Calculated properties

Calculations on (cyclopentadienyl)tris(dimethylamido)hafnium adsorbed on a full inhibitor layer of pyridine (bound by pyridine → pyridine*; 2.5 per nm²), less one molecule per cell, on pristine Ru(0001) (simulation cell cross-section 1.57 nm²) with r2SCAN+rVV10 (remark: not checked against measurements) yield an adsorption energy for molecular (undissociated) adsorption, negative if favourable of -1.98 eV.

With r2SCAN, we obtain for N_O–V_O in InGaZnO4 in P2/m, #10 (ordered-cation model, O site with local environment Ga×2, Zn×2, mean 1.99 Å, and O site with local environment Ga×2, Zn×2, mean 2.03 Å, N↑ − N↓ equivalent to 1 μB at q = 0 and 0 μB at q = -1) (remark: one charge is never the lowest (negative U); one charge would lose its carrier to a band; such barriers missed their lab check, and real ones can be far lower) a classical electron-capture energy barrier from the crossing of the configuration-coordinate curves, initial charge 0 of 0.26 eV.

Calculations on the etch step (*O)3Si(CH3) + H2O(g) → (*O)3Si(OH) + CH4(g) (H2O replacing CH3) on amorphous SiO2 with 4.1 × 10¹⁴ Si-CH3 groups/cm² (Si site with initial Si-O bond lengths of 1.61, 1.64 and 1.66 Å and Si-C of 1.84 Å, cleavage of the 1.84 Å bond, 1.45 nm² surface cell) with HSE06-D3(BJ)//r2SCAN+rVV10 with a CCSD(T) cluster correction (remark: not checked against measurements; one patch of a glass that a learned potential made; one site of one small amorphous model) yield an energy of adsorption before reaction (negative = favourable) of -0.36 eV.

Calculations on the band of the bend of OH bonded to two Hf (mixed with the skeletal bend at OH bonded to two Hf; symmetric Hf-O stretch of OH bonded to two Hf; the 5th highest in wavenumber of 5 such; 2 modes per cell) at the reacting site before the step O-H* + O-HfCl3* → (O)2HfCl2* + HCl (earlier: HfCl4 binds at O-H and loses Cl as HCl) on hydroxylated monoclinic HfO2(-111), with 2.3 terminal OH and 2.3 bridging OH per nm² (1.3 nm² cell) with r2SCAN+rVV10 (remark: such values missed their lab check in r2SCAN+rVV10; less sure, as it couples to atoms that were held) yield a harmonic vibrational frequency of the band's lowest mode of 488 cm⁻¹ and an ω_harm (highest mode of the band) of 493 cm⁻¹.

With r2SCAN+rVV10, we obtain for a surface Si atom (bonded to H and 2 Si, and to O of the adsorbate; 0.1 Å above the adsorbate-free surface's top heavy atom; one of 2 alike) beside reacted H2O2 (split into O (on Si) and H2O (with no bond to the surface)) on Si(100)-(2×1), with one H on each dimer atom (coverage 0.85 per nm²) (remark: other products may be lower) a d_Si-H of 1.49 angstrom, a Si-Si bond distance of 2.35 angstrom and an interatomic distance of the Si-O bond (substrate to adsorbate) of 1.67 angstrom.